r2SCAN+rVV10 + spin-orbit coupling predicts that substitutional defect As_S in an unsupported 1T-ZrS2 sheet one monolayer thick (remark: one charge is never the lowest in HSE06 (negative U); such values missed their lab check) has a (+/0) level relative to the valence band maximum of 0.59 eV, a (+/0) level's depth below the conduction band minimum of 0.91 eV, an ε(+1/0) vs. vacuum of -6.17 eV, a (0/-) level relative to the valence band maximum of 0.55 eV, a (0/-) level's depth below the conduction band minimum of 0.94 eV and an ε(0/-1) vs. vacuum of -6.21 eV. PBEsol on r2SCAN geometries gives an Pb atom inserted into amorphous InGaZnO4 (averaged over the lowest-energy site in each cell) (remark: not checked against measurements; a learned potential made the glass; inside a band) a (4+/2+) level relative to the valence band maximum of -0.20 eV. DFT-r2SCAN gives a nearest-neighbor Cl_i–V_Si pair in silicon (Si) (lowest formation energy configuration for each q) (remark: the spin is unsure; one charge would lose its carrier to a band) a (2+/+) level relative to the valence band maximum of -0.08 eV, a pressure dependence of the (+2/+1) level above EV, d(ET − EV)/dP of -4 meV/GPa and a linear pressure coefficient of E_CBM − ε(+2/+1) of -13 meV/GPa. DFT-HSE06 gives a Fe_Si center in α-silicon nitride (Wyckoff position 6c, coordinated by 4 N at an average distance of 1.74 Å) (remark: less sure for a partly filled d or f shell; a charge may not be stable; the host's gap may be too narrow; this method missed its lab check) a (+/0) level relative to the valence band maximum of 0.08 eV and a (+/0) level's depth below the conduction band minimum of 6.06 eV. rev-vdW-DF2 gives Mn_Mo with an adjacent Te vacancy in freestanding single-layer 2H-MoTe2 (remark: its spin or shape changed in this method; such values missed their lab check) a (-/2-) level relative to the valence band maximum of 1.46 eV, a (-/2-) level's depth below the conduction band minimum of -0.35 eV and an ε(-1/-2) vs. vacuum of -3.62 eV. DFT-HSE06 predicts that a Zn_i center in t-zirconium oxide (remark: a lower state may be missing; the host's gap may be too narrow; this method missed its lab check) has a (2+/0) level relative to the valence band maximum of 5.04 eV and a (2+/0) level's depth below the conduction band minimum of 0.70 eV. DFT-HSE06 predicts that a V_Ga center in gallium(III) arsenide (GaAs) (lowest formation energy configuration for each q) has a (-/2-) level relative to the valence band maximum of 0.49 eV, a pressure dependence of the (-1/-2) level above EV, d(ET − EV)/dP of -9 meV/GPa and a linear pressure coefficient of E_CBM − ε(-1/-2) of 126 meV/GPa. DFT-HSE06 gives an Al_i center in rutile magnesium fluoride (remark: a lower state may be missing; the host's gap may be too narrow; this method missed its lab check) a (3+/+) level relative to the valence band maximum of 6.50 eV and a (3+/+) level's depth below the conduction band minimum of 2.97 eV. r2SCAN with HSE06 band edges gives a Rh_Zn center in zinc(II) oxide (ZnO) (remark: less sure for a partly filled d or f shell; the host's gap may be too narrow) a (2+/+) level relative to the valence band maximum of 1.11 eV, a (2+/+) level's depth below the conduction band minimum of 1.43 eV, a (+/0) level relative to the valence band maximum of 1.41 eV and a (+/0) level's depth below the conduction band minimum of 1.13 eV. DFT-HSE06 predicts that an Au_Ga center in IGZO (InGaZnO4) (P2/m) (ordered cation arrangement, net magnetization 0 μB (q = 0), 1 μB (q = -1)) has a (0/-) level relative to the valence band maximum of 2.52 eV and a (0/-) level's depth below the conduction band minimum of 0.50 eV. DD-RSH-CAM predicts that a B_Al center in aluminum nitride (AlN) has a (2+/0) level relative to the valence band maximum of 0.54 eV and a (2+/0) level's depth below the conduction band minimum of 5.86 eV. DD-RSH-CAM gives Si on Hf's site in monoclinic HfO2 (P21/c) a (0/-) level relative to the valence band maximum of 5.40 eV, a (0/-) level's depth below the conduction band minimum of 1.38 eV, a (-/2-) level relative to the valence band maximum of 5.75 eV and a (-/2-) level's depth below the conduction band minimum of 1.03 eV. G0W0 from r2SCAN + r2SCAN relaxation energies gives Ru on Y's site in cubic Y2O3 (Ia-3) (on the 8a site with 6 O neighbours at a mean 2.28 Å) (remark: less sure for a partly filled d or f shell; the host's gap may be too narrow; not converged with the cell's size; not checked against measurements) a (0/-) level relative to the valence band maximum of 4.36 eV. r2SCAN+rVV10 gives substitutional Br on the Se site in freestanding 2H-WSe2 monolayer (remark: such values missed their lab check) a (+/0) level relative to the valence band maximum of 1.14 eV, a (+/0) level's depth below the conduction band minimum of 0.57 eV, an ε(+1/0) vs. vacuum of -4.21 eV, a (0/-) level relative to the valence band maximum of 1.76 eV, a (0/-) level's depth below the conduction band minimum of -0.06 eV and an ε(0/-1) vs. vacuum of -3.59 eV. DFT-HSE06 gives interstitial F in wurtzite GaN (P63mc) (in its lowest form at each charge) (remark: not checked against measurements) a (+/-) level relative to the valence band maximum of 0.73 eV, a pressure dependence of the (+1/-1) level above EV, d(ET − EV)/dP of -10 meV/GPa and a linear pressure coefficient of E_CBM − ε(+1/-1) of 48 meV/GPa. r2SCAN+rVV10 with HSE06 band edges gives an Al_i center in tungstenite (tungsten disulphide) (P63/mmc) (remark: a lower state may be missing; a charge may not be stable) a (3+/2+) level relative to the valence band maximum of 0.04 eV and a (3+/2+) level's depth below the conduction band minimum of 1.54 eV. DD-r2SCAN predicts that a Ta_i center in 4H-silicon carbide (lowest formation energy configuration for each q) (remark: not checked against measurements) has a (2+/+) level relative to the valence band maximum of 1.75 eV, a pressure dependence of the (+2/+1) level above EV, d(ET − EV)/dP of 2 meV/GPa and a linear pressure coefficient of E_CBM − ε(+2/+1) of 1 meV/GPa. DD-RSH-CAM predicts that a Cl_i center in cristobalite-like germanium diselenide (I-42d) (remark: a lower state may be missing; this method missed its lab check) has a (+/-) level relative to the valence band maximum of 1.65 eV and a (+/-) level's depth below the conduction band minimum of 1.22 eV. DFT-r2SCAN gives an extra Ru atom in hydrogenated amorphous silicon carbide (SiC:H) with 42% H (mean over cells' lowest sites) (remark: not checked against measurements; the glass is a bond-switching model; inside a band) a (2+/+) level relative to the valence band maximum of -0.12 eV. DFT-r2SCAN gives a Tc_In center in bixbyite indium sesquioxide (Ia-3) (lowest formation energy configuration for each q) (remark: its two charges lie on unlike sites or axes; not checked against measurements) a (2+/+) level relative to the valence band maximum of 0.74 eV, a pressure dependence of the (+2/+1) level above EV, d(ET − EV)/dP of -7 meV/GPa and a linear pressure coefficient of E_CBM − ε(+2/+1) of 41 meV/GPa. DFT-HSE06 predicts that a K_Si center in sinoite (disilicon dinitride oxide) (remark: the host's gap may be too narrow) has a (2+/+) level relative to the valence band maximum of 0.93 eV, a (2+/+) level's depth below the conduction band minimum of 5.67 eV, a (+/-) level relative to the valence band maximum of 1.71 eV, a (+/-) level's depth below the conduction band minimum of 4.88 eV, a (-/2-) level relative to the valence band maximum of 2.67 eV and a (-/2-) level's depth below the conduction band minimum of 3.93 eV. rev-vdW-DF2 gives an interstitial O atom located within the sheet of suspended monolayer BiOCl (remark: the same atoms are lower as another defect; one charge is never the lowest in HSE06 (negative U); such values missed their lab check) a (2+/+) level relative to the valence band maximum of 0.06 eV, a (2+/+) level's depth below the conduction band minimum of 2.69 eV, an ε(+2/+1) vs. vacuum of -7.60 eV, a (+/0) level relative to the valence band maximum of 0.29 eV, a (+/0) level's depth below the conduction band minimum of 2.46 eV and an ε(+1/0) vs. vacuum of -7.37 eV. r2SCAN+rVV10 gives oxygen ad-atom on a free-standing WSi2N4 sheet one layer thick (remark: such values missed their lab check) a (+/0) level relative to the valence band maximum of -0.61 eV, a (+/0) level's depth below the conduction band minimum of 2.86 eV, an ε(+1/0) vs. vacuum of -5.83 eV, a (0/-) level relative to the valence band maximum of 0.50 eV, a (0/-) level's depth below the conduction band minimum of 1.74 eV and an ε(0/-1) vs. vacuum of -4.72 eV. rev-vdW-DF2 gives W replacing one S atom in an isolated Janus WSSe monolayer of 2H type (remark: such values missed their lab check) a (2+/+) level relative to the valence band maximum of -0.51 eV, a (2+/+) level's depth below the conduction band minimum of 2.26 eV, an ε(+2/+1) vs. vacuum of -6.15 eV, a (+/0) level relative to the valence band maximum of 0.54 eV, a (+/0) level's depth below the conduction band minimum of 1.20 eV and an ε(+1/0) vs. vacuum of -5.10 eV.